{"formula": "Mo(110), with half a layer of O in threefold hollows (2×1)", "case": "surface Mo atom (bonded to O and 10 Mo, and to C of the adsorbate; 1.1 Å below the adsorbate-free surface's top heavy atom; one of 2 alike) beside reacted AlMe2Cl (split into CH3AlCl (on Mo and O) and CH3 (on Mo)), coverage 0.89 per nm²", "xc": "RPBE ΔSCF on r²SCAN+rVV10 geometries", "remark": "its lab check passed, but had no case like this; other products may be lower", "core-level Mo 3d5/2 binding energy (from the Fermi level, calibrated to one measured line) [eV]": 227.95, "core-level Mo 3d5/2 binding-energy shift (relative to the substrate's own line) [eV]": 0.05}